{"compound": "LaScO3", "space_group": "R-3c", "method": "PW91", "hole effective mass m_h* harmonically averaged over directions [m_0]": 0.845}
{"compound": "HfSnS4", "space_group": "P-3m1, #164", "system": "at 0.5 GPa", "method": "LDA", "hole effective mass m_h* harmonically averaged over directions [m_0]": 0.625}
{"compound": "GaAl2P2As", "space_group": "Cm, #8", "method": "PBEsol", "hole effective mass m_h* harmonically averaged over directions [m_0]": 0.253}
{"compound": "Si2N2O", "space_group": "Cmc2_1, #36", "system": "under biaxial strain of +3% in the (010) plane", "method": "PBE", "hole effective mass m_h* harmonically averaged over directions [m_0]": 1.919, "mean in-plane stress σ_∥ (positive = tensile) [GPa]": 10.13}
{"compound": "K4AgAuBi2", "space_group": "C2/m, #12", "method": "r2SCAN", "hole effective mass m_h* harmonically averaged over directions [m_0]": 1.261}
{"compound": "ScTaO4", "space_group": "Cmc2_1, #36", "method": "r2SCAN", "remark": "doubtful", "hole effective mass m_h* harmonically averaged over directions [m_0]": 1.509}
{"compound": "CsO", "space_group": "Immm", "system": "+3% uniaxial strain along [001], other dimensions held", "method": "PBE", "hole effective mass m_h* harmonically averaged over directions [m_0]": 2.094}
{"compound": "α-Hg2MoO4", "system": "+2.4% axial strain along [001] at fixed cross-section", "method": "LDA", "hole effective mass m_h* harmonically averaged over directions [m_0]": 0.545}
{"compound": "KLaZr2O6", "space_group": "Amm2, #38", "method": "LDA", "hole effective mass m_h* harmonically averaged over directions [m_0]": 1.373}
{"compound": "In3Ga2P5", "space_group": "R3m", "system": "-3% biaxial strain in the (0001) plane", "method": "PBEsol", "hole effective mass m_h* harmonically averaged over directions [m_0]": 0.179, "strain energy E_s [meV per atom]": 20.98, "mean in-plane stress σ_∥ (positive = tensile) [GPa]": -4.947}
{"compound": "CsCuO2", "space_group": "Cmcm, #63", "method": "PBE+D3", "remark": "doubtful", "hole effective mass m_h* harmonically averaged over directions [m_0]": 3.628}
{"compound": "MgS", "space_group": "P6_3mc, #186", "method": "r2SCAN", "hole effective mass m_h* harmonically averaged over directions [m_0]": 0.818}
{"compound": "ScGa3O6", "space_group": "Cm", "system": "+3% biaxial strain in the (001) plane", "method": "r2SCAN", "remark": "doubtful", "hole effective mass m_h* harmonically averaged over directions [m_0]": 2.588}
{"compound": "YAl3O6", "space_group": "C2/m", "system": "-1.2% biaxial strain in the (001) plane", "method": "r2SCAN", "remark": "doubtful", "hole effective mass m_h* harmonically averaged over directions [m_0]": 1.639}
{"compound": "ZnO", "space_group": "P4_2/mnm, #136", "method": "r2SCAN", "hole effective mass m_h* harmonically averaged over directions [m_0]": 0.532, "experiment": "ZnO (wurtzite, P63mc): hole mass 0.59 m_e (single value)"}
{"compound": "K2TaVO6", "space_group": "Amm2, #38", "method": "LDA", "remark": "doubtful", "hole effective mass m_h* harmonically averaged over directions [m_0]": 1.588}
{"compound": "α-BaSnP2O8", "method": "PBE", "remark": "doubtful", "hole effective mass m_h* harmonically averaged over directions [m_0]": 2.342}
{"compound": "Pb2ZrSnO6", "space_group": "Pmm2, #25", "method": "PBE+U", "hole effective mass m_h* harmonically averaged over directions [m_0]": 0.688}
{"compound": "ordered Cd0.5Zn0.5SiO3", "space_group": "R3, #146", "system": "+2% strain applied along the [1-100] axis", "method": "PBE", "remark": "doubtful", "hole effective mass m_h* harmonically averaged over directions [m_0]": 2.241}
{"compound": "BaFI", "space_group": "P4/nmm", "system": "on the lattice of BaFBr", "method": "PBEsol", "hole effective mass m_h* harmonically averaged over directions [m_0]": 0.692}
{"compound": "Ba3ZrSn2O9", "space_group": "P4/mmm, #123", "method": "PBE", "hole effective mass m_h* harmonically averaged over directions [m_0]": 1.303}
{"compound": "ordered Cd0.125Hg0.125Zn0.75S", "space_group": "P3m1, #156", "method": "TPSS", "hole effective mass m_h* harmonically averaged over directions [m_0]": 0.513}
{"compound": "Cs2PbSnI6", "space_group": "Pmc2_1, #26", "system": "(001) biaxial strain, ε_∥ = +1.5%, ε_⊥ = 0", "method": "PBE", "remark": "doubtful", "hole effective mass m_h* harmonically averaged over directions [m_0]": 1.208}
{"compound": "Ga3Al3P5As", "space_group": "P3m1, #156", "system": "under biaxial strain of +1% in the (0001) plane", "method": "revPBE", "hole effective mass m_h* harmonically averaged over directions [m_0]": 0.335}
{"compound": "Ge2In2O5", "space_group": "P-3m1, #164", "method": "PBE", "remark": "doubtful: the gap is so narrow that the bands may be inverted", "hole effective mass m_h* harmonically averaged over directions [m_0]": 1.187}
{"compound": "α-Si3N4", "method": "RPBE", "hole effective mass m_h* harmonically averaged over directions [m_0]": 1.377}
{"compound": "SrC2N2Se2", "space_group": "C2/c, #15", "system": "using the SrC2N2S2 cell parameters", "method": "PBEsol", "hole effective mass m_h* harmonically averaged over directions [m_0]": 1.318}
{"compound": "LuBi2FeO6", "space_group": "R3, #146", "method": "PBE", "hole effective mass m_h* harmonically averaged over directions [m_0]": 2.973, "maximum site-projected spin moment [μ_B]": 3.962}
{"compound": "YSc2InN4", "space_group": "R3m, #160", "system": "under biaxial strain of -2.4% in the (0001) plane", "method": "PBEsol", "hole effective mass m_h* harmonically averaged over directions [m_0]": 0.402, "strain energy E_s [meV per atom]": 20.27, "mean in-plane stress σ_∥ (positive = tensile) [GPa]": -11.21}
{"compound": "HfGeSi2O8", "space_group": "I-4m2, #119", "method": "LAK", "hole effective mass m_h* harmonically averaged over directions [m_0]": 2.072}
{"compound": "YCrO3", "space_group": "R3c, #161", "method": "revPBE", "hole effective mass m_h* harmonically averaged over directions [m_0]": 6.038, "maximum site-projected spin moment [μ_B]": 2.566, "experiment": "YCrO3 (orthorhombic perovskite, Pnma): ordered moment 3 μB (for Cr, neutron diffraction)"}
{"compound": "ordered Hf0.5Zr0.5O2", "space_group": "Pc, #7", "system": "(001) biaxial strain, ε_∥ = +1.6%, ε_⊥ = 0", "method": "SCAN", "hole effective mass m_h* harmonically averaged over directions [m_0]": 1.736}